Calculated properties

Compound; Case; Theory; Remark; Deformation energy of the surface [eV]; Energy cost of distorting the adsorbate from its free geometry to its adsorbed geometry [eV]; Interaction term of the adsorption energy, with adsorbate and surface in their deformed geometries [eV]; Nonlocal vdW term of the adsorption energy [eV]; Change in vibrational zero-point energy (ZPE) due to adsorption [eV]; Highest normal-mode wavenumber of the adsorbate in the harmonic approximation [cm^-1]
HBr on NH2/H-terminated Si(100)-(2×1), one of each per dimer, with the NH2 groups all on one side of the dimer row; molecular adsorption, coverage 0.85 nm⁻²; r2SCAN+rVV10; at best metastable, as a reacted form is lower in r2SCAN+rVV10; 0.03; 0.01; -0.31; -0.11; 0.03; 2315